Calculated properties

LDA run on tetragonal InBi (space group P4/nmm), (1 0 0) surface, 14.9 Å film finished: calculated bandgap energy = 0.00 eV
PBE run on rhombohedral InGa4Sb5 (space group R3m), (11-20) surface, 6.6 Å film finished: conduction band minimum below the vacuum level = 4.53 eV
PET-OMat-S (machine-learned potential) run on MnP-type PdSi (space group Pnma), (100) surface, 5.6 Å film finished: surface formation energy = 1.34 J/m^2
optB86b-vdW run on NiGe, slab model of the (100) surface, about 8 Å thick, with Si for the outermost Ge finished: density of states within about 0.2 eV of the Fermi energy = 0.528 states/eV per atom
PBEsol run on GaAlAsSb (space group P3m1), (11-20) surface, 8.4 Å film finished: conduction band minimum below the vacuum level = 3.94 eV
PBEsol run on Cd2Hg3SeTe4 (space group Imm2) finished: frequency of the lowest Γ-point optical mode (negative values denote imaginary frequencies) = 17.52 1/cm
AM05 run on monoclinic CoPdSi2 (space group P21/m), (0 1 0) surface, 9.9 Å film finished: work function φ = 4.66 eV
LAK run on orthorhombic IrCoPd2As2 (space group Pmn21) (remark: doubtful: it includes the strain energy of another functional's geometry) finished: formation enthalpy = -0.20 eV atom⁻¹
PBEsol run on Ge2Si (space group P3m1), neutral Ge vacancy (site 7 of 8), 48-atom cell, Ge-rich (remark: doubtful) finished: defect formation energy = 2.11 eV
r²SCAN run on monoclinic Ge3Si11 (space group Cm), Ga_Ge center (site 2 of 3), 1 in 6 finished: lattice parameter a = 27.76 angstrom, length of lattice vector b = 3.866 angstrom, c lattice constant = 5.502 angstrom, avg. dopant–NN distance (4 neighbors) = 2.406 angstrom, ΔV/V (per-atom volumes) = 0.111 %
B3LYP+D3(BJ) run on tetragonal HfZrTi2O8 (space group I-4) finished: calculated bandgap energy = 5.10 eV
rev-vdW-DF2 run on monoclinic MoSeTe (space group Cm), atomically thin sheet, 1 layer finished: mean distance to the closest neighbouring atom = 2.610 angstrom, separation of the outermost nuclei along the surface normal = 3.495 angstrom, lattice parameter a = 3.421 angstrom